When the reaction [C5H6N]* + Ru(tmm)(CO)3 → [C5H6N]Ru(tmm)(CO)2* + CO (Ru(tmm)(CO)3 = tricarbonyl(trimethylenemethane)ruthenium) at a full inhibitor layer of pyridine (bound by pyridine + H* → C5H6N*; 1.4 per nm²) on amorphous TiO2 with 4.1 OH/nm² (1.46 nm² cell) is calculated with optB88-vdW//r2SCAN+rVV10 (remark: not checked against measurements; a product has no bond to the surface, and might desorb; one patch of a glass that a learned potential made; other bonds change too; the reference layer relaxed to a lower form), the ΔE, separated reactants → adsorbed products is 0.85 eV and the reaction energy from the separated reactants to the separated products is 1.08 eV.
When the gas-phase reaction AlH2(CH3) → AlH + CH4 is calculated with CCSD(T)//PBE0-D3(BJ) (remark: not checked against measurements), the ΔH_r(T = 298 K) is 106.0 kJ/mol.
When an isolated C⁰–W⁰ atom pair (lowest electronic state found, the interaction energy over the bare nuclei's repulsion) is calculated with scalar-relativistic r2SCAN (remark: not checked against measurements), the screening function χ at an internuclear separation of 0.2 Å is 0.221, the screening function χ at an internuclear separation of 0.25 Å is 0.168, the screening function χ at an internuclear separation of 0.3 Å is 0.131, the screening function χ at an internuclear separation of 0.35 Å is 0.103, the screening function χ at an internuclear separation of 0.4 Å is 0.0818 and the screening function χ at an internuclear separation of 0.45 Å is 0.0653.
We ran r2SCAN+rVV10//rev-vdW-DF2 on NH2(ads) → NH(ads) + H(ads) on TiN(100) with mixed N/Ti termination (remark: not checked against measurements) and found that its reaction energy at infinite separation of the adsorbed species is 1.07 eV.
We ran B3LYP-D4/C-PCM on the fourth intermediate in the aqueous cleavage of the Si-N bond of Si(SiH3)(NH2)2-NHSiH3 (a cluster model of silicon-rich nitride) by HF2⁻ (3 further explicit waters, etchant at 1 mol/L, associative path; at this point: adduct) and found that its silicon–nitrogen separation along the bond to the leaving group is 2.066 Å.
We ran rev-vdW-DF2//PBE0-D3(BJ) on the gas-phase reaction TaH3Cp2 → TaHCp2 + H2 (remark: not checked against measurements) and found that its ΔH_r(T = 298 K) is 132.7 kJ/mol.
When an O atom (bonded to 2 In and 1 Ga; 2.50 Å from the defect) at interstitial H (charge +1; as a hydroxyl; nearest metals In at 2.6 Å, Zn at 2.7 Å, In at 2.8 Å, Ga at 3.0 Å and In at 3.1 Å) in amorphous InGaZnO4 of low density (5.53 g/cm³) is calculated with r2SCAN (remark: not checked against measurements; a learned potential made the glass; without the cell's charged background, about 0.2 eV higher per unit of positive charge; with the core hole its sign may differ), the ΔE_B(O 1s, initial state) with respect to the pristine-film O average is -0.45 eV and the initial-state O 1s core-level binding energy shift relative to the same atom in the defect-free structure is 0.07 eV.
When a polar tetragonal (P4mm) BaTiO3(001) slab between the (001) faces of two short-circuited palladium electrodes (16 cation planes thick, ending in TiO2 below and BaO above, fcc Pd strained to fit the film, abrupt single-domain model, polarized toward the top interface, reached by spontaneous reversal from the opposite polarity) is calculated with RPBE on r2SCAN+rVV10 geometries (remark: not checked against measurements), the E_⊥ in the film (normal to the film plane, negative if opposing P) is 0.5 MV/cm.
When a free-standing 1.02 nm thick (100) film of Al3Sc (Pm-3m) (5 atomic layers, both faces Al-terminated, with 6 N atoms/nm² adsorbed in an ordered layer on the top face, 300 K, current along [011]) is calculated with PBEsol on rescaled r2SCAN geometries (remark: not checked against measurements), the width-normalized ballistic conductance at ΔE_F = -0.2 eV is 7.02 G₀/nm, the width-normalized ballistic conductance at ΔE_F = -0.1 eV is 6.65 G₀/nm, the width-normalized ballistic conductance at ΔE_F = +0.1 eV is 5.06 G₀/nm and the width-normalized ballistic conductance at ΔE_F = +0.2 eV is 4.87 G₀/nm.
When a rutile cell of 8 TiO2 formula units in which 1 In and 1 Ta occupy Ti sites (lowest arrangement found, stress-free, space group P1, the ideal rutile cell's axes a ≤ b, single domain at 0 K and fixed strain) is calculated with r2SCAN+rVV10 with PBEsol's Born charges and ε∞ (remark: this method missed its lab check; functionals give different space groups; the cell is polar, so this may be a frozen ferroelectric's response; undoped rutile TiO2 comes out much too soft), the dielectric constant along b between fields of ±1 MV/cm is 194, the induced polarisation along the b axis at 1 MV/cm, in the stiffer sense is 17.02 μC cm⁻², the volumetric capacitive energy density at 1 MV cm⁻¹ along b, for the field sign giving the smaller induced polarization is 7.31 J/cm³, the induced polarisation along the b axis at 1 MV/cm (softer polarity) is 17.17 μC cm⁻² and the stored energy density U under an electric field of 1 MV/cm in the more polarizable sense along b is 5.81 J/cm³.
When an unsupported 6-cation-layer (101) slab cleaved from ferroelectric o-Hf0.5Zr0.5O2 (Pca21) (polar axis c, Hf and Zr in alternate planes, with 1 × (OH⁻ added on the positive face and H⁺ added on the negative face) per 37 Å² cell) is calculated with r2SCAN+rVV10 (remark: not checked against measurements), the mean M–(μ_2-O) bond distance on the face with negative bound charge is 1.98 Å, the mean Bader charge on O atoms coordinated to 2 cations on the negatively poled surface is -1.24 e, the mean M–(μ_3-O) bond distance on the face with negative bound charge is 2.15 Å, the mean Bader charge on O atoms coordinated to 3 cations on the negatively poled surface is -1.32 e, the mean length of the bonds from OH to its 2 coordinating metal ions at the negative polar termination is 2.23 Å and the average Bader charge q_B of OH bridging 2 cations on the negatively polarised face is -0.71 e.
When 4H-SiC (space group P6₃mc) in which Sb replaces 2.78% of the C atoms (1.3×10²¹ cm⁻³) (periodic array of neutral dopants, site beside 4 Si (hexagonal), at the undoped r2SCAN lattice, site symmetry 3m, no spin-orbit coupling) is calculated with LAK on r2SCAN geometries (remark: the same calculation in HSE06 missed its lab check; another form is close in energy, and other methods may prefer it; the mass is rough, as the band is strongly mixed), the m*_e,opt is 0.474 m0 and the bare plasma frequency ω_p is 1.98 eV.
We ran PBEsol on the band of the O-H stretch of hydrogen-bonded OH bonded to Hf (one mode per cell) on amorphous HfO2 with 6.7 OH/nm² (1.2 nm² cell) (remark: one small patch, and a learned potential made the glass) and found that its mean bond distance of the stretching bonds is 0.984 Å.
We ran PBEsol on a C interstitial defect (C_i) in Al2Sc (Fd-3m, No. 227) (remark: not checked against measurements) and found that its formation energy relative to the most stable C site in the extreme Al-rich limit, where a native defect has zero formation energy is 0.00 eV, its formation energy relative to the most stable C site in the extreme Sc-rich limit, where a native defect has zero formation energy is 0.00 eV and its ΔE_f relative to the most stable C site (midpoint chemical potentials) is 0.00 eV.
When an isolated N⁰–Hf⁰ atom pair (lowest electronic state found, classical scattering by the repulsive part of the potential, by centre-of-mass energy) is calculated with scalar-relativistic Hartree-Fock (remark: not checked against measurements), the MTCS at 100 eV is 2.66 Å², the MTCS at 300 eV is 1.65 Å², the MTCS at 1000 eV is 0.842 Å² and the MTCS at 3000 eV is 0.402 Å².
We ran HSE06 on r2SCAN geometries (VASP) on tin replacing silicon at the intrinsic stacking fault on the (111) plane in silicon carbide (F-43m, No. 216) (charge 0, relative to its site in the bulk) (remark: not checked against measurements) and found that its site energy ΔE in a hexagonal (h) stacking environment, 0.3 Å from the centre of the planar defect towards the cation-terminated face is -0.044 eV and its site energy at 2.2 Å from the fault center toward the anion face (hexagonal stacking) is -0.040 eV.
We ran scalar-relativistic CCSD(T) on an isolated pair of neutral Al and Bi atoms (lowest electronic state found, spin-unrestricted) (remark: unlike r2SCAN's) and found that its net number of unpaired electrons at 0.5 Å is 0.00 and its net number of unpaired electrons at 2.2 Å is 0.00.
We ran optB88-vdW on rev-vdW-DF2 geometries on an ordered monolayer of the alcohol C18H38O (R-OH → RO* + ½ H2, R = octadecyl) on bare W(110) (3.54 molecules per nm², 1 per cell) (remark: not checked against measurements) and found that its SAM formation energy per molecule vs the unfunctionalized surface and gas-phase precursor (negative if exothermic) is -3.72 eV.
When the reaction O-H* + SiMe3(NMe2) → O-SiMe3* + HNMe2 (SiMe3(NMe2) = (dimethylamino)trimethylsilane) on native cobalt oxide, modelled as wurtzite CoO(0001) with 5.7 bridging OH/nm² (1.40 nm² cell) is calculated with r2SCAN+rVV10 (remark: this method missed its lab check on barriers; a lower path may exist; the saddle may be that of another motion), the E_TS − E_IS, with the adsorbed state as initial state (IS) is 0.84 eV and the apparent activation energy relative to the separated reactants is 0.03 eV.
When the gas-phase dissociative electron attachment e⁻ + 1,3-C4F6 → C2F3⁻ + C2F3 (parent molecule: hexafluoro-1,3-butadiene) is calculated with PBE0-D3(BJ)//ωB97X-D3(BJ) (remark: not checked against measurements), the thermochemical onset at 0 K is 3.20 eV.
When interstitial Ta in diamond cubic Si (Fd-3m) (charge 0, spin 1/2, about C3v symmetry, nucleus: Si with 4 Si at 2.36 Å, 5.93 Å from the atom with the most spin, mean of 3 alike) is calculated with DD-PBE0 on HSE06 geometries (remark: sensitive to the k-mesh; the isotropic part lacks core polarization), the isotropic HFCC of ²⁹Si is -12.5 MHz and the anisotropic ²⁹Si hyperfine constant b (A∥ = a + 2b) is -0.77 MHz.
We ran r2SCAN+rVV10 on the reaction Ti-O + H2O → Ti-OH + H-O of one molecule with one Ti-O bond in amorphous SrTiO3 (at one 1.78 Å bond picked as typical, with the attacked Ti bonded to 4 O, and the leaving O to 1 Ti and 3 Sr at angles of 99°, 108° and 133° to the bond) (remark: barely checked against measurements; a learned potential made the glass; other bonds change too; probably about 0.2 eV too low, to judge by coupled cluster on molecules; the search is unsure in glasses with a metal; includes the molecule's move from another atom, where it may react more easily; the attacked bond doesn't fully break) and found that its activation energy E_a from the lowest-energy pre-reaction state at the bond is 1.22 eV.
When Li substituting for In (Li_In) in bixbyite indium oxide (Ia-3, No. 206) (charge -1, spin 1/2, on the In site with 6 O at a mean 2.19 Å, about C1 symmetry, nucleus: O with 4 In at 2.16 to 2.28 Å, 2.64 Å from the atom with the most spin) is calculated with DD-PBE0 on HSE06 geometries (remark: this charge is never the stable one), the isotropic ¹⁷O HFCC is -13.0 MHz, the anisotropic ¹⁷O hyperfine coupling constant b (A∥ = a + 2b) is -14.8 MHz, the ¹⁷O quadrupole coupling constant is -1.14 MHz and the ∫(ρ↑ − ρ↓) dV over the atom's Voronoi cell is 0.082 electrons.
We ran r2SCAN-D4//ωB97X-D3(BJ) on the gas-phase ion-pair formation e⁻ + Mo(CO)(PMe3) → Mo(CO)⁻ + PMe3⁺ + e⁻ (remark: not checked against measurements; a ground state's spin is unsure) and found that its thermochemical onset at 0 K is 8.43 eV.